First-principles data

We ran ωB97M-V//PBE0-D3(BJ) on the gas-phase reaction Ta(NtBu)H(NEtMe)2 → Ta(NtBu)(NEtMe) + HNEtMe (remark: not checked against measurements) and found that its reaction enthalpy change, ΔH_rxn (298 K) is 336.6 kJ/mol, its Gibbs free energy of reaction at 298 K and 1 bar is 281 kJ/mol, its Gibbs free energy of reaction at 500 K and 1 bar is 242 kJ/mol and its Gibbs free energy of reaction at 700 K and 1 bar is 203 kJ/mol. When the gas-phase reaction HN(CH3)2 → CH3NH + CH3 is calculated with optB88-vdW//PBE0-D3(BJ), the molar enthalpy of reaction at 298 K is 326.8 kJ/mol.